{"compound": "Pd4Ca3Ge4", "space_group": "Immm", "method": "r2SCAN", "rms displacement at 298 K (Ge, a) [Å]": 0.110, "rms displacement at 298 K (Ge, b) [Å]": 0.092, "rms displacement at 298 K (Ge, c) [Å]": 0.087}
{"compound": "Ti4GaC3", "space_group": "P63/mmc", "method": "r2SCAN", "rms displacement at 298 K (Ti, c) [Å]": 0.052, "rms displacement at 298 K (Ti, perpendicular to c) [Å]": 0.052, "rms displacement at 298 K (Ga, c) [Å]": 0.060, "rms displacement at 298 K (Ga, perpendicular to c) [Å]": 0.107, "rms displacement at 298 K (C, c) [Å]": 0.062, "rms displacement at 298 K (C, perpendicular to c) [Å]": 0.057}
{"compound": "Al2SrP2", "space_group": "P63/mmc", "method": "r2SCAN", "rms displacement at 298 K (Sr, c) [Å]": 0.093, "rms displacement at 298 K (Sr, perpendicular to c) [Å]": 0.084, "rms displacement at 298 K (Al, c) [Å]": 0.082, "rms displacement at 298 K (Al, perpendicular to c) [Å]": 0.090, "rms displacement at 298 K (P, c) [Å]": 0.088, "rms displacement at 298 K (P, perpendicular to c) [Å]": 0.079}
{"compound": "Bi4Ni4ZrHf2", "space_group": "I-42m", "method": "r2SCAN", "rms displacement at 298 K (Hf, c) [Å]": 0.066, "rms displacement at 298 K (Hf, perpendicular to c) [Å]": 0.068, "rms displacement at 298 K (Zr, c) [Å]": 0.072, "rms displacement at 298 K (Zr, perpendicular to c) [Å]": 0.066, "rms displacement at 298 K (Ni, c) [Å]": 0.075, "rms displacement at 298 K (Ni, perpendicular to c) [Å]": 0.074}